Relaxed structures from a DFT study of Bi on Si's site at the perfect 60° dislocation in Si (Fd-3m)

They can include metastable forms and reference structures, such as a clean host or a free molecule. Learned potentials proposed many of the starting structures, and made any amorphous part.

The defect in the dipole's cell (BiSi575, net moment 1 μB), relaxed in r2SCAN:
576
Lattice="18.2425 -18.9558 -1.0481 21.6862 18.9558 0.6063 0 0 15.3992" pbc="T T T"
Si 23.814 -0.397 -0.183
Si 25.942 0.477 -0.176
Si 17.618 -2.762 -0.062
Si 19.833 -16.198 0.009
Si 22.114 -15.399 0.022
Si 15.47 -3.599 0.006
Si 22.079 -3.562 -0.028
Si 24.28 -2.738 0
Si 15.496 -15.433 0.065
Si 15.642 -13.082 0.134
Si 22.276 -13.032 0.071
Si 17.847 -12.251 0.087
Si 24.548 -12.271 0.112
Si 17.888 -9.892 0.106
Si 24.592 -9.878 0.109
Si 20.098 -9.087 0.082
Si 13.496 -6.834 0.144
Si 20.042 -6.725 0.05
Si 26.838 -6.657 0.126
Si 15.637 -5.951 0.086
Si 22.252 -5.926 0.05
Si 11.293 -3.181 0.141
Si 13.54 -9.152 0.174
Si 26.847 -9.083 0.169
Si 29.089 -5.767 0.191
Si 29.098 -3.309 0.178
Si 11.34 -9.881 0.342
Si 10.888 -0.933 0.33
Si 31.551 -2.625 0.357
Si 9.125 -6.143 0.481
Si 38.811 -0.424 0.515
Si 32.25 -0.318 0.451
Si 34.524 0.4 0.518
Si 6.91 -6.782 0.604
Si 9.139 -3.857 0.588
Si 34.963 2.734 0.728
Si 4.986 -2.744 0.757
Si 30.8 3.845 0.896
Si 33.028 6.769 0.88
Si 5.431 -0.409 0.969
Si 7.705 0.31 1.038
Si 1.153 0.418 0.975
Si 30.812 6.131 1.002
Si 29.056 0.914 1.147
Si 8.399 2.617 1.133
Si 28.596 9.868 1.141
Si 28.644 3.163 1.335
Si 10.838 3.284 1.342
Si 10.84 5.735 1.298
Si 26.438 6.82 1.337
Si 13.094 9.037 1.327
Si 26.397 9.138 1.308
Si 24.299 13.071 1.35
Si 17.675 5.91 1.433
Si 24.291 5.949 1.397
Si 13.094 6.617 1.365
Si 19.885 6.709 1.431
Si 19.836 9.071 1.401
Si 15.345 9.851 1.377
Si 22.045 9.881 1.376
Si 15.397 12.245 1.379
Si 22.093 12.239 1.396
Si 17.669 13.015 1.415
Si 24.454 15.422 1.42
Si 15.619 2.722 1.495
Si 22.304 2.751 1.541
Si 17.825 3.545 1.514
Si 24.449 3.599 1.479
Si 17.863 15.381 1.481
Si 20.135 16.191 1.483
Si 13.97 -0.46 1.673
Si 20.531 -0.411 1.726
Si 16.108 0.386 1.661
Si 22.707 0.409 1.733
Si 27.187 -0.284 1.752
Si 18.767 -15.397 1.945
Si 18.741 -3.57 1.881
Si 25.536 -3.499 1.942
Si 14.368 -2.81 1.925
Si 20.921 -2.76 1.873
Si 16.534 -16.239 1.968
Si 18.934 -13.038 2.001
Si 21.171 -12.237 1.996
Si 21.218 -9.87 2.006
Si 16.794 -9.1 2.036
Si 23.456 -9.081 2.023
Si 16.733 -6.747 2.011
Si 23.415 -6.702 1.985
Si 18.916 -5.93 1.967
Si 25.649 -5.885 2.024
Si 12.357 -3.91 2.046
Si 27.778 -2.603 2.017
Si 14.58 -12.264 2.066
Si 14.611 -9.928 2.095
Si 27.973 -9.927 2.113
Si 30.231 -6.626 2.139
Si 12.432 -6.192 2.122
Si 32.518 -5.885 2.244
Si 10.236 -9.164 2.305
Si 32.646 -3.499 2.287
Si 34.994 -2.761 2.349
Si 31.178 0.712 2.268
Si 10.227 -6.864 2.366
Si 35.516 -0.434 2.438
Si 8.122 -2.951 2.548
Si 37.781 0.382 2.456
Si 5.862 -5.961 2.553
Si 5.935 -3.634 2.649
Si 33.965 3.611 2.67
Si 10.842 -0.9 2.775
Si 31.759 2.937 2.76
Si 34.06 5.942 2.775
Si 2.193 -0.395 2.9
Si 4.477 0.41 2.938
Si 8.565 -0.669 2.958
Si 4.957 2.744 2.994
Si 29.718 6.83 2.977
Si 29.697 9.132 3.037
Si 7.3 3.465 3.06
Si 7.42 5.855 3.093
Si 27.552 6.05 3.242
Si 9.707 6.594 3.198
Si 11.961 9.894 3.222
Si 25.308 9.938 3.227
Si 12.147 2.62 3.322
Si 14.287 5.867 3.31
Si 16.519 6.687 3.346
Si 23.184 6.739 3.318
Si 16.483 9.066 3.312
Si 23.133 9.09 3.295
Si 18.721 9.856 3.327
Si 18.774 12.223 3.338
Si 25.342 12.264 3.26
Si 21.013 13.029 3.333
Si 25.556 2.807 3.413
Si 14.394 3.487 3.386
Si 21.168 3.56 3.445
Si 27.648 3.724 3.367
Si 21.004 5.918 3.362
Si 21.197 15.388 3.397
Si 23.436 16.224 3.376
Si 12.685 0.302 3.502
Si 18.986 2.749 3.46
Si 17.214 -0.426 3.628
Si 19.375 0.402 3.62
Si 23.923 -0.387 3.677
Si 26.089 0.497 3.677
Si 22.098 -3.555 3.812
Si 17.619 -2.769 3.793
Si 24.313 -2.737 3.832
Si 19.831 -16.196 3.859
Si 15.477 -15.433 3.9
Si 22.109 -15.392 3.87
Si 22.275 -13.027 3.919
Si 17.845 -12.252 3.934
Si 20.099 -9.086 3.929
Si 20.045 -6.721 3.896
Si 15.635 -5.959 3.941
Si 22.257 -5.922 3.895
Si 15.476 -3.605 3.851
Si 11.216 -3.001 3.856
Si 15.635 -13.079 3.971
Si 24.546 -12.266 3.958
Si 17.888 -9.892 3.954
Si 24.592 -9.875 3.956
Si 26.847 -9.078 4.015
Si 13.508 -6.875 4.049
Si 26.837 -6.654 3.969
Si 29.086 -5.766 4.031
Si 29.084 -3.314 3.975
Si 13.543 -9.185 4.053
Si 11.337 -9.907 4.197
Si 31.51 -2.638 4.191
Si 32.071 -0.304 4.207
Si 9.134 -6.097 4.319
Si 34.416 0.408 4.324
Si 6.92 -6.754 4.446
Si 9.131 -3.798 4.413
Si 38.814 -0.433 4.367
Si 5.016 -2.744 4.623
Si 34.935 2.732 4.56
Si 33.018 6.74 4.737
Si 1.136 0.422 4.818
Si 30.807 3.784 4.769
Si 5.536 -0.419 4.859
Si 30.803 6.083 4.863
Si 7.879 0.29 4.976
Si 8.433 2.625 4.993
Si 28.599 9.893 4.985
Si 26.426 6.859 5.131
Si 26.394 9.17 5.128
Si 10.854 3.294 5.2
Si 10.847 5.744 5.15
Si 24.292 5.956 5.235
Si 13.096 6.631 5.211
Si 13.089 9.056 5.166
Si 15.343 9.856 5.226
Si 22.047 9.88 5.229
Si 15.392 12.249 5.225
Si 22.097 12.24 5.249
Si 24.307 13.066 5.212
Si 15.609 2.719 5.342
Si 28.72 2.986 5.321
Si 24.438 3.605 5.317
Si 17.672 5.906 5.285
Si 19.884 6.705 5.284
Si 19.837 9.07 5.253
Si 17.664 13.013 5.264
Si 17.838 15.377 5.314
Si 24.476 15.421 5.283
Si 20.117 16.185 5.325
Si 22.296 2.758 5.381
Si 17.822 3.539 5.365
Si 13.838 -0.506 5.497
Si 16.004 0.372 5.497
Si 22.702 0.414 5.54
Si 20.54 -0.412 5.552
Si 18.744 -3.574 5.728
Si 20.922 -2.76 5.708
Si 27.246 -0.309 5.669
Si 16.518 -16.234 5.81
Si 18.758 -15.401 5.793
Si 21.167 -12.24 5.847
Si 23.41 -6.707 5.834
Si 18.924 -5.932 5.816
Si 12.285 -3.741 5.81
Si 25.529 -3.51 5.787
Si 14.371 -2.814 5.764
Si 27.776 -2.635 5.83
Si 18.929 -13.042 5.85
Si 14.598 -12.279 5.922
Si 21.215 -9.873 5.855
Si 16.799 -9.098 5.886
Si 23.453 -9.086 5.872
Si 16.741 -6.744 5.861
Si 12.384 -6.065 5.938
Si 25.644 -5.892 5.87
Si 14.628 -9.953 5.954
Si 27.974 -9.921 5.959
Si 30.23 -6.618 5.983
Si 10.24 -9.146 6.145
Si 32.516 -5.873 6.091
Si 32.644 -3.483 6.125
Si 10.218 -6.843 6.206
Si 34.992 -2.756 6.19
Si 35.475 -0.422 6.245
Si 31.376 0.656 6.222
Si 37.759 0.386 6.285
Si 5.88 -5.956 6.409
Si 8.183 -2.951 6.422
Si 29.096 0.884 6.399
Si 5.98 -3.625 6.515
Si 34.01 3.62 6.533
Si 31.821 2.938 6.633
Si 34.077 5.947 6.63
Si 2.174 -0.392 6.727
Si 4.439 0.421 6.746
Si 4.957 2.75 6.835
Si 29.71 6.851 6.815
Si 8.766 -0.726 6.917
Si 7.3 3.48 6.9
Si 7.419 5.866 6.937
Si 29.7 9.151 6.877
Si 9.707 6.601 7.045
Si 27.576 3.895 7.131
Si 27.504 6.178 7.058
Si 23.141 9.087 7.146
Si 11.961 9.901 7.07
Si 25.326 9.913 7.087
Si 25.36 12.25 7.116
Si 12.149 2.589 7.18
Si 25.547 2.825 7.24
Si 14.39 3.476 7.236
Si 14.283 5.86 7.155
Si 21.013 5.916 7.213
Si 16.515 6.683 7.195
Si 23.197 6.735 7.169
Si 16.481 9.062 7.158
Si 18.718 9.854 7.175
Si 18.771 12.22 7.185
Si 21.008 13.027 7.181
Si 21.19 15.385 7.233
Si 23.421 16.228 7.212
Si 18.992 2.747 7.31
Si 21.176 3.557 7.298
Si 17.215 -0.421 7.444
Si 12.748 0.275 7.425
Si 23.806 -0.394 7.507
Si 19.389 0.4 7.45
Si 25.931 0.484 7.466
Si 17.619 -2.763 7.637
Si 19.834 -16.198 7.706
Si 22.114 -15.399 7.72
Si 20.041 -6.726 7.748
Si 22.251 -5.928 7.744
Si 15.47 -3.599 7.706
Si 22.072 -3.563 7.652
Si 24.269 -2.737 7.654
Si 15.494 -15.433 7.764
Si 15.641 -13.083 7.833
Si 22.276 -13.032 7.769
Si 17.846 -12.251 7.786
Si 24.548 -12.271 7.81
Si 17.888 -9.893 7.804
Si 24.591 -9.878 7.806
Si 20.098 -9.088 7.78
Si 13.496 -6.834 7.844
Si 26.836 -6.657 7.814
Si 15.637 -5.952 7.785
Si 29.094 -3.306 7.789
Si 11.294 -3.181 7.843
Si 13.54 -9.152 7.873
Si 26.847 -9.083 7.865
Si 29.086 -5.764 7.882
Si 11.341 -9.881 8.041
Si 10.888 -0.933 8.031
Si 31.547 -2.622 8.05
Si 32.244 -0.315 8.143
Si 9.125 -6.143 8.182
Si 38.811 -0.424 8.206
Si 34.521 0.4 8.213
Si 6.91 -6.782 8.304
Si 9.139 -3.857 8.289
Si 34.961 2.734 8.426
Si 4.986 -2.743 8.456
Si 30.801 3.846 8.592
Si 33.029 6.769 8.578
Si 5.431 -0.409 8.668
Si 7.706 0.31 8.737
Si 1.153 0.418 8.67
Si 30.813 6.131 8.701
Si 29.05 0.919 8.845
Si 8.399 2.617 8.832
Si 28.596 9.868 8.841
Si 28.645 3.167 9.035
Si 10.839 3.284 9.04
Si 10.84 5.736 8.994
Si 26.438 6.819 9.037
Si 13.093 9.038 9.003
Si 26.397 9.138 9.009
Si 24.3 13.07 9.049
Si 17.675 5.91 9.131
Si 24.294 5.943 9.095
Si 13.094 6.618 9.055
Si 19.886 6.708 9.13
Si 19.836 9.071 9.1
Si 15.343 9.854 9.072
Si 22.046 9.88 9.076
Si 15.394 12.248 9.068
Si 22.094 12.238 9.095
Si 17.667 13.016 9.111
Si 17.859 15.383 9.147
Si 24.454 15.422 9.118
Si 15.62 2.722 9.194
Si 22.304 2.753 9.239
Si 17.827 3.545 9.213
Si 24.453 3.592 9.173
Si 20.134 16.192 9.168
Si 13.971 -0.46 9.373
Si 20.529 -0.412 9.423
Si 27.134 -0.217 9.411
Si 16.109 0.385 9.361
Si 22.703 0.411 9.427
Si 27.619 -2.529 9.47
Si 18.771 -15.396 9.642
Si 18.746 -3.57 9.579
Si 25.462 -3.513 9.61
Si 14.37 -2.81 9.626
Si 20.927 -2.76 9.565
Si 16.54 -16.236 9.665
Si 18.935 -13.038 9.699
Si 21.171 -12.238 9.695
Si 21.216 -9.872 9.704
Si 16.795 -9.099 9.735
Si 23.452 -9.086 9.72
Si 16.733 -6.746 9.711
Si 23.409 -6.707 9.683
Si 18.917 -5.93 9.666
Si 25.644 -5.897 9.712
Si 12.359 -3.91 9.746
Si 14.581 -12.264 9.766
Si 14.611 -9.927 9.794
Si 27.971 -9.935 9.807
Si 30.247 -6.667 9.805
Si 12.432 -6.192 9.822
Si 32.528 -5.894 9.946
Si 32.711 -3.509 9.94
Si 10.236 -9.164 10.005
Si 35.038 -2.763 10.034
Si 31.18 0.712 9.964
Si 10.227 -6.864 10.066
Si 35.532 -0.429 10.128
Si 37.792 0.383 10.15
Si 8.12 -2.951 10.248
Si 5.861 -5.961 10.252
Si 5.933 -3.634 10.349
Si 33.966 3.612 10.369
Si 10.842 -0.9 10.476
Si 31.757 2.941 10.46
Si 34.06 5.943 10.473
Si 2.192 -0.396 10.598
Si 4.475 0.409 10.637
Si 8.565 -0.669 10.658
Si 4.956 2.743 10.693
Si 29.717 6.829 10.677
Si 29.697 9.132 10.737
Si 7.299 3.463 10.759
Si 7.418 5.852 10.791
Si 27.551 6.05 10.942
Si 9.706 6.589 10.895
Si 11.969 9.865 10.908
Si 25.307 9.938 10.927
Si 12.147 2.621 11.021
Si 14.286 5.869 11.004
Si 16.519 6.686 11.044
Si 23.187 6.733 11.018
Si 16.483 9.065 11.007
Si 23.134 9.086 10.994
Si 18.721 9.856 11.024
Si 18.775 12.223 11.033
Si 25.341 12.264 10.96
Si 21.013 13.03 11.03
Si 25.555 2.81 11.116
Si 14.393 3.488 11.083
Si 21.17 3.56 11.145
Si 27.648 3.724 11.068
Si 21.005 5.918 11.062
Si 21.193 15.389 11.087
Si 23.432 16.224 11.072
Si 12.686 0.302 11.201
Si 18.989 2.748 11.16
Si 17.216 -0.425 11.329
Si 19.378 0.401 11.321
Si 23.907 -0.383 11.377
Si 26.069 0.498 11.381
Si 22.093 -3.556 11.513
Si 17.626 -2.768 11.494
Si 24.302 -2.731 11.533
Si 19.831 -16.198 11.558
Si 15.498 -15.417 11.599
Si 22.107 -15.396 11.57
Si 22.269 -13.034 11.619
Si 17.851 -12.246 11.633
Si 20.101 -9.084 11.628
Si 20.045 -6.72 11.596
Si 15.637 -5.958 11.641
Si 22.258 -5.922 11.596
Si 15.481 -3.604 11.551
Bi 29.138 -3.266 11.637
Si 11.216 -3.001 11.556
Si 15.644 -13.068 11.671
Si 24.539 -12.28 11.658
Si 17.891 -9.888 11.653
Si 24.577 -9.894 11.655
Si 26.831 -9.115 11.715
Si 13.509 -6.875 11.749
Si 26.796 -6.702 11.67
Si 29.083 -6.004 11.74
Si 13.543 -9.185 11.753
Si 11.337 -9.906 11.897
Si 31.844 -2.556 11.912
Si 32.154 -0.222 11.91
Si 9.134 -6.097 12.019
Si 34.479 0.447 12.026
Si 6.919 -6.755 12.146
Si 9.131 -3.798 12.112
Si 38.817 -0.433 12.065
Si 5.011 -2.744 12.323
Si 34.962 2.762 12.261
Si 33.019 6.741 12.437
Si 1.137 0.422 12.517
Si 30.806 3.785 12.471
Si 5.533 -0.42 12.559
Si 30.804 6.084 12.563
Si 7.876 0.289 12.675
Si 8.432 2.624 12.693
Si 28.599 9.892 12.685
Si 10.846 5.742 12.85
Si 26.425 6.859 12.832
Si 26.393 9.17 12.828
Si 10.854 3.293 12.899
Si 24.293 5.951 12.938
Si 13.097 6.625 12.91
Si 13.093 9.047 12.865
Si 15.346 9.849 12.925
Si 22.046 9.88 12.927
Si 15.403 12.239 12.924
Si 22.095 12.24 12.948
Si 24.305 13.067 12.911
Si 15.609 2.721 13.042
Si 28.719 2.985 13.023
Si 24.441 3.598 13.028
Si 17.672 5.906 12.984
Si 19.884 6.706 12.984
Si 19.836 9.07 12.952
Si 17.672 13.009 12.963
Si 17.854 15.371 13.013
Si 24.47 15.422 12.983
Si 20.125 16.185 13.023
Si 22.297 2.758 13.083
Si 17.823 3.539 13.065
Si 13.839 -0.505 13.196
Si 16.005 0.374 13.197
Si 20.542 -0.413 13.257
Si 22.704 0.415 13.25
Si 18.751 -3.573 13.432
Si 20.931 -2.76 13.418
Si 27.221 -0.272 13.397
Si 16.524 -16.232 13.511
Si 18.762 -15.4 13.493
Si 21.168 -12.241 13.547
Si 23.406 -6.71 13.536
Si 18.925 -5.931 13.517
Si 12.287 -3.741 13.509
Si 25.481 -3.521 13.509
Si 14.372 -2.813 13.463
Si 18.93 -13.041 13.551
Si 14.6 -12.277 13.622
Si 21.213 -9.874 13.556
Si 16.801 -9.096 13.586
Si 23.451 -9.09 13.573
Si 16.742 -6.743 13.562
Si 12.384 -6.065 13.638
Si 25.642 -5.903 13.582
Si 14.629 -9.951 13.655
Si 27.972 -9.93 13.664
Si 30.249 -6.666 13.721
Si 27.658 -2.575 13.733
Si 10.24 -9.146 13.845
Si 32.532 -5.887 13.791
Si 10.218 -6.843 13.905
Si 32.725 -3.499 13.884
Si 35.043 -2.759 13.908
Si 31.389 0.66 13.932
Si 35.493 -0.417 13.954
Si 37.772 0.387 13.988
Si 5.879 -5.956 14.108
Si 8.181 -2.95 14.121
Si 29.104 0.883 14.098
Si 5.977 -3.625 14.214
Si 34.014 3.624 14.235
Si 31.823 2.944 14.335
Si 34.079 5.95 14.331
Si 2.171 -0.391 14.428
Si 4.436 0.421 14.447
Si 4.955 2.749 14.535
Si 29.709 6.85 14.516
Si 8.765 -0.726 14.616
Si 7.299 3.478 14.6
Si 7.417 5.862 14.639
Si 29.7 9.15 14.577
Si 9.706 6.595 14.747
Si 27.574 3.894 14.833
Si 27.504 6.176 14.758
Si 23.14 9.089 14.845
Si 11.971 9.868 14.784
Si 25.325 9.913 14.787
Si 25.359 12.25 14.816
Si 12.148 2.59 14.88
Si 14.389 3.478 14.937
Si 14.281 5.862 14.859
Si 21.013 5.917 14.913
Si 16.514 6.681 14.896
Si 23.196 6.736 14.869
Si 16.481 9.06 14.86
Si 18.717 9.853 14.876
Si 18.772 12.22 14.888
Si 21.008 13.027 14.882
Si 21.185 15.386 14.939
Si 23.417 16.229 14.915
Si 18.992 2.748 15.01
Si 25.549 2.819 14.96
Si 21.175 3.557 14.999
Si 17.214 -0.42 15.145
Si 12.748 0.276 15.125
Si 19.39 0.4 15.153
